Calculated properties

At the r2SCAN level, the (001) CrB-type tantalum monoboride surface (9.4 Å slab) (remark: doubtful: it includes the strain energy of another functional's geometry) shows a surface energy of 3.6 J/m².
According to vdW-DF, the (110) thortveitite-type cadmium pyrovanadate surface (5.5 Å slab) (remark: doubtful: it includes the strain energy of another functional's geometry) has a surface energy of 0.5 J/m².